[r²SCAN+rVV10] Pca2₁ HfO₂ with 6.25% Sr on cation sites, compensated by vacancies on 3.12% of O sites, (111) film at +2% biaxial strain, one quasi-random Hf30Sr2O62 cell (remark: the polar phase is strongly distorted): mean atomic charge of Sr from Bader analysis = 1.60 e, mean atomic charge of Hf from Bader analysis = 2.72 e, mean atomic charge of O from Bader analysis = -1.37 e
[ωB97M-V//PBE0-D3(BJ)] gas-phase reaction Pt(Me-amd)2 → Pt(Me-amd) + Me-amd, Me-amd: N,N'-dimethylacetamidinato (remark: not checked against measurements; unsure, as CCSD(T) disagrees): bond dissociation enthalpy at 298 K = 448.3 kJ mol⁻¹, Gibbs energy change on reaction at 298 K and 1 bar = 382 kJ mol⁻¹, Gibbs energy change on reaction at 500 K and 1 bar = 335 kJ mol⁻¹, Gibbs energy change on reaction at 700 K and 1 bar = 287 kJ mol⁻¹